Simulation summary

rhombohedral Ba6 Pt2 Se1 (No. 146) by r²SCAN -> shortest Ba–Pt bond length 3.15 Å, shortest Ba–Se bond length 3.28 Å
orthorhombic Pd5 Pt6 Sb1 (No. 71) by r²SCAN -> Fermi-level DOS projected onto Pd 4d orbitals (per eV per Pd atom) 1.14, Fermi-level DOS projected onto Pt 5d orbitals (per eV per Pt atom) 1.26, Fermi-level DOS projected onto Sb 5s orbitals (per eV per Sb atom) 0.19, Fermi-level DOS projected onto Sb 5p orbitals (per eV per Sb atom) 0.19
monoclinic Fe1 Na1 O8 Ti3 (No. 8) by r²SCAN+U shifted to the HSE06 gap -> refractive index at 589 nm in a direction 14° from the a axis 2.25, refractive index along the b axis at 589 nm 2.28, 589 nm refractive index for polarization 32° off the c-axis 2.32
tetragonal O3 Rh1 Sr1 (No. 140) by r²SCAN -> ρλ along the worst axis 38.4 ×10⁻¹⁶ Ω m², degree of transport spin polarisation -80 %